Computed values

Ni14MoGe (space group P4/mmm) by DFT-r2SCAN -> mean atomic volume 11 Å³/atom
Ag2CaSiS4 (space group I222) by DFT-r2SCAN -> mean atomic volume 21 Å³/atom
CuLiK2F6 (space group Fm-3m) by DFT-r2SCAN -> mean atomic volume 12 Å³/atom
Ag2Pd7Ca3 (space group R-3m) by DFT-r2SCAN -> mean atomic volume 19 Å³/atom
Co6ZrSc5 (space group Cmmm) by DFT-r2SCAN -> mean atomic volume 16 Å³/atom
C18H5F5 (space group P-1) by r²SCAN+rVV10 -> mean atomic volume 12 Å³/atom
Nb2BaF11 (space group Ibam) by DFT-r2SCAN -> mean atomic volume 17 Å³/atom
Cu3KCl6 (space group C2/m) by DFT-r2SCAN -> mean atomic volume 22 Å³/atom